Simulation summary

Within HSE06, on the structure from r²SCAN+rVV10, monoclinic C2 N2 S2 Sr1 (space group C2/m) is found to have an ion-clamped dielectric constant from the HSE06 hybrid functional of 3.22.
Within HSE06, on the structure from r²SCAN, ZnHfF6 (space group P312) is found to have an ion-clamped dielectric constant from the HSE06 hybrid functional of 2.21.
SrICl (space group Pnma) was studied in HSE06, on the structure from r²SCAN+rVV10, where its ion-clamped dielectric constant from the HSE06 hybrid functional equals 3.71.
Within HSE06, on the structure from r²SCAN+rVV10, orthorhombic B1 Bi1 Mg1 O4 (space group Pnma) is found to have an ion-clamped dielectric constant from the HSE06 hybrid functional of 3.60.
orthorhombic Al2 O3 (space group Cmc21) was studied in HSE06, on the structure from r²SCAN, where its ion-clamped dielectric constant from the HSE06 hybrid functional equals 3.01. As measured, Al2 O3 (phase not stated) has an electronic permittivity of 3.1.
Within HSE06, on the structure from r²SCAN+rVV10, rhombohedral F6 Li1 P1 (space group R-3) is found to have an ion-clamped dielectric constant from the HSE06 hybrid functional of 1.68.
Within HSE06, on the structure from r²SCAN, triclinic Br2 F2 Na1 Sb1 (space group P-1) is found to have an ion-clamped dielectric constant from the HSE06 hybrid functional of 3.29.
triclinic As1 P1 Pd1 (space group P-1) was studied in HSE06, on the structure from r²SCAN+rVV10, where its ion-clamped dielectric constant from the HSE06 hybrid functional equals 16.95.
tetragonal B1 F4 K1 (space group I-42m) was studied in HSE06, on the structure from r²SCAN+rVV10, where its ion-clamped dielectric constant from the HSE06 hybrid functional equals 1.71.
Within HSE06, on the structure from r²SCAN+rVV10, tetragonal Ag2 K1 P1 (space group P4/nmm) is found to have an ion-clamped dielectric constant from the HSE06 hybrid functional of 7.49.
monoclinic C2 O2 Tl1 (space group C2/m) was studied in HSE06, on the structure from r²SCAN, where its ion-clamped dielectric constant from the HSE06 hybrid functional equals 3.71.
LuInF6 (space group R-3) was studied in HSE06, on the structure from r²SCAN, where its ion-clamped dielectric constant from the HSE06 hybrid functional equals 1.96.
Within HSE06, on the structure from r²SCAN, orthorhombic Al2 Lu2 O7 Sr1 (space group Ima2) is found to have an ion-clamped dielectric constant from the HSE06 hybrid functional of 3.02.
Within HSE06, on the structure from r²SCAN, orthorhombic Ge3 Lu1 O9 Rb3 (space group P212121) is found to have an ion-clamped dielectric constant from the HSE06 hybrid functional of 2.62.
cubic F6 Na1 Rb2 Tl1 (space group Fm-3m) was studied in HSE06, on the structure from r²SCAN, where its ion-clamped dielectric constant from the HSE06 hybrid functional equals 2.12.
Within HSE06, on the structure from r²SCAN, rhombohedral Na1 O6 Rb1 Ta2 (space group R3m) is found to have an ion-clamped dielectric constant from the HSE06 hybrid functional of 4.38.
monoclinic F5 Rb1 Ti1 (space group C2/m) was studied in HSE06, on the structure from r²SCAN, where its ion-clamped dielectric constant from the HSE06 hybrid functional equals 2.22.
rhombohedral O6 Rb2 Ti1 U1 (space group R3m) was studied in HSE06, on the structure from r²SCAN, where its ion-clamped dielectric constant from the HSE06 hybrid functional equals 5.08.
monoclinic Na3 O4 Ta1 (space group C2/m) was studied in HSE06, on the structure from r²SCAN, where its ion-clamped dielectric constant from the HSE06 hybrid functional equals 2.58.
Within HSE06, on the structure from r²SCAN, tetragonal Ca1 O8 Re2 (space group P4/nnc) is found to have an ion-clamped dielectric constant from the HSE06 hybrid functional of 2.56.
Within HSE06, on the structure from r²SCAN, rhombohedral As2 Hf1 K2 O6 (space group R-3m) is found to have an ion-clamped dielectric constant from the HSE06 hybrid functional of 3.27.
Within HSE06, on the structure from r²SCAN, tetragonal O4 Rb3 Ta1 (space group I-42m) is found to have an ion-clamped dielectric constant from the HSE06 hybrid functional of 2.48.
Within HSE06, on the structure from r²SCAN, Ruddlesden–Popper NaLaTiO4 is found to have an ion-clamped dielectric constant from the HSE06 hybrid functional of 3.93.
Within HSE06, on the structure from r²SCAN, tetragonal B2 Mo1 O8 Ti1 (space group I-4m2) is found to have an ion-clamped dielectric constant from the HSE06 hybrid functional of 6.07.